Computed values

We ran ωB97X-D3(BJ) on gaseous SeH(NHtBu) (name: (tert-butylamido)hydridoselenium) and found that its Hirshfeld charge of the selenium atom is 0.03 e, its net Hirshfeld charge on the single-atom hydrogen ligand of the central selenium is 0.02 e and its summed Hirshfeld atomic charges of the tert-butylamido ligand is -0.05 e.